Simulation summary

formula	case	method	remark	log10 of the zero-point-corrected reverse rate per second (at 125 °C)	log10 of the zero-point-corrected reverse rate per second (at 400 °C)
a Ge dangling bond (backed by two Si and one Ge) near the interface of SiO2 on relaxed Si0.75Ge0.25(001)	1.4 Å into the Si0.75Ge0.25 from interface 1, total charge 0, reaction: Ge• + H2 → Ge-H + H	r2SCAN+rVV10 + transition-state theory with a kT/h prefactor	one path at one site in one model; the released atom ends up bonded, not free; the same calculation in HSE06 missed its lab check	4.2	8.0
Si3≡C• dangling bond near the Al₂O₃/4H-SiC(0001) interface	1.0 Å into the 4H-SiC from interface 2, the C face, (000-1), of 4H-SiC against Al2O3, total charge 0, reaction: C-H → bare C + H in a nearby bond	HISS + transition-state theory with a kT/h prefactor	one path at one site in one model; the atom ends bonded to another, not bare; the bonds that change differ from those named; the products have a lower arrangement; the same calculation in HSE06 missed its lab check	-5.6	2.2
O_3≡Si• defect near the SiO₂/Si(001) interface (model 2)	2.6 Å into the amorphous SiO2 from interface 1, total charge 0, reaction: Si-H → bare Si + H on a nearby anion	r2SCAN + transition-state theory with a kT/h prefactor	one path at one site in one model; the products have a lower arrangement; the same calculation in HSE06 missed its lab check	5.2	8.6
As dangling bond (backed by one Al, one Ga and one In) near the interface of Al₂O₃ on As-terminated In₀.₅Ga₀.₅As(001)	1.0 Å into the In0.5Ga0.5As from interface 2, the lower As-terminated (001) face of In0.5Ga0.5As against Al2O3, total charge 0, reaction: As-H + HF → As-F + H2	RPBE + transition-state theory with a kT/h prefactor	one path at one site in one model; an end point may not be fully relaxed; more than one step, with one saddle converged; not checked against measurements	11.0	12.0
a Si dangling bond (backed by two Si and one O) near the interface of HfO2/SiO2 on Si(001)	0.6 Å into the Si from interface 1, the upper (001) face of Si against SiO2, total charge 0, reaction: Si• + NH3 → Si-NH2 + H	LC-ωPBE + transition-state theory with a kT/h prefactor	one path at one site in one model; the bonds that change differ from those named; the released atom ends up bonded, not free; may include a change elsewhere in the stack; the products have a lower arrangement; not checked against measurements	-0.3	5.3
regular Si-O bond near the interface of HfO2/SiO2 on Si0.75Ge0.25(001) strained to Si	0.5 Å into the amorphous SiO2 from interface 1, the upper (001) face of Si0.75Ge0.25 against SiO2, total charge 0, reaction: Si-O + H2O → Si-OH + H-O	r2SCAN+rVV10 + transition-state theory with a kT/h prefactor	one path at one site in one model; the end differs between HSE06 and r2SCAN; not checked against measurements	5.9	9.0
C dangling bond (three Si back bonds) near the interface of SiO₂ with the polar faces of 4H-SiC	0.8 Å into the 4H-SiC from interface 2, the C face, (000-1), of 4H-SiC against SiO2, total charge 0, reaction: C• + H2O → C-OH + H	RPBE + transition-state theory with a kT/h prefactor	one path at one site in one model; the released atom ends up bonded, not free; an end point may not be fully relaxed; not checked against measurements	4.9	8.4
oxygen atom at a regular site near the amorphous HfO₂/amorphous In₃GaZn₂O₈ interface	3.9 Å into the amorphous In3GaZn2O8 from interface 2, total charge +1, reaction: O-H → H on another O, sought towards the channel's middle	r2SCAN + transition-state theory with a kT/h prefactor	one path at one site in one model; the products have a lower arrangement; not checked against measurements	1.3	6.3